compound & symmetry & case & theory & result \\
\hline
PtS2 & P63mc & - & r2SCAN+rVV10 & elastic constant C33 33.76 GPa; elastic constant C44 15.09 GPa; Poisson's ratio (Hill average) 0.251 \\
tetragonal BaCaBi & P4/nmm, tetragonal & - & GGA-PBEsol & elastic constant C33 49.60 GPa; elastic constant C44 3.70 GPa; Poisson's ratio (Hill average) 0.343; longitudinal speed of sound in a polycrystal 2.628 km/s; transverse speed of sound in a polycrystal 1.285 km/s; elastic Debye temperature 128.2 K \\
tetragonal SrCd$_4$Ge$_3$ & P4/mmm, tetragonal & - & r²SCAN & elastic constant C33 76.59 GPa; elastic constant C44 27.35 GPa; Poisson's ratio (Hill average) 0.335; longitudinal speed of sound in a polycrystal 3.510 km/s; transverse speed of sound in a polycrystal 1.750 km/s; elastic Debye temperature 203.6 K \\
tetragonal VMoPd$_8$ & P4/m, tetragonal & - & GGA-PBEsol & elastic constant C33 302.1 GPa; elastic constant C44 121.8 GPa; Poisson's ratio (Hill average) 0.329; longitudinal speed of sound in a polycrystal 5.425 km/s; transverse speed of sound in a polycrystal 2.741 km/s; elastic Debye temperature 376.8 K \\
trigonal Fr$_3$HI$_2$ & P$\bar{3}$m1, trigonal & - & HSE & elastic constant C33 12.75 GPa; elastic constant C44 6.34 GPa; Poisson's ratio (Hill average) 0.297; longitudinal speed of sound in a polycrystal 1.616 km/s; transverse speed of sound in a polycrystal 0.868 km/s; elastic Debye temperature 76.56 K \\
hexagonal ZrAgZn & P$\bar{6}$2m, hexagonal & - & r²SCAN & elastic constant C33 153.4 GPa; elastic constant C44 44.80 GPa; Poisson's ratio (Hill average) 0.376; longitudinal speed of sound in a polycrystal 4.439 km/s; transverse speed of sound in a polycrystal 1.977 km/s; elastic Debye temperature 252.2 K \\
tetragonal Mg$_4$ZnSeTe$_4$ & I$\bar{4}$m2, tetragonal & on the lattice of Cd4ZnSeTe4 & GGA-PBEsol & elastic constant C33 47.77 GPa; elastic constant C44 18.82 GPa; Poisson's ratio (Hill average) 0.324; longitudinal speed of sound in a polycrystal 3.737 km/s; transverse speed of sound in a polycrystal 1.907 km/s; elastic Debye temperature 201.0 K \\
tetragonal ZrNbAg$_{12}$Sb$_2$ & I4/mmm, tetragonal & - & r²SCAN & elastic constant C33 119.3 GPa; elastic constant C44 34.59 GPa; Poisson's ratio (Hill average) 0.418 \\
trigonal HfMoSi$_2$C$_4$ & P3m1, trigonal & - & r²SCAN & elastic constant C33 371.0 GPa; elastic constant C44 22.74 GPa; Poisson's ratio (Hill average) 0.363 \\
tetragonal RbAuC$_2$ & P4/mmm, tetragonal & - & HSE & elastic constant C33 368.0 GPa; elastic constant C44 1.33 GPa; Poisson's ratio (Hill average) 0.290 \\
rhombohedral CsRb$_3$Gd$_4$Te$_8$ & R$\bar{3}$m, rhombohedral & - & GGA-PBEsol & elastic constant C33 49.80 GPa; elastic constant C44 19.33 GPa; largest spin moment on one atom 6.956 μB; Poisson's ratio (Hill average) 0.260; longitudinal speed of sound in a polycrystal 2.978 km/s; transverse speed of sound in a polycrystal 1.697 km/s \\
rhombohedral Sr$_4$RhAg$_3$ & R$\bar{3}$m, rhombohedral & on the lattice of Ca4RhAg3 & HSE & elastic constant C33 99.75 GPa; elastic constant C44 20.55 GPa; Poisson's ratio (Hill average) 0.339; longitudinal speed of sound in a polycrystal 3.744 km/s; transverse speed of sound in a polycrystal 1.849 km/s; elastic Debye temperature 213.1 K \\